Computed values

When Sr3Zn3Ga2 (Cmcm) is calculated with r2SCAN meta-GGA, the n(Zn 3d) per atom summed over filled states is 10, the centre of gravity of the occupied Zn 3d states with respect to the Fermi energy is -7.27 eV, the n(Ga 4s) per atom summed over filled states is 1.7, the centre of gravity of the occupied Ga 4s states with respect to the Fermi energy is -5.97 eV, the n(Ga 4p) per atom summed over filled states is 3.4 and the centre of gravity of the occupied Ga 4p states with respect to the Fermi energy is -1.71 eV.

When Cs2NaAlP2 (Ibam) is calculated with r2SCAN+rVV10, the cesium electric field gradient (Vzz) is -4.69 ×10²¹ V/m², the EFG asymmetry parameter η at the Cs site is 0.52, the Cs quadrupolar coupling constant CQ (absolute value) is 0.389 MHz, the highest pure quadrupole resonance frequency of cesium is 0.081 MHz, the sodium electric field gradient (Vzz) is 1.38 ×10²¹ V/m² and the EFG asymmetry parameter η at the Na site is 0.65.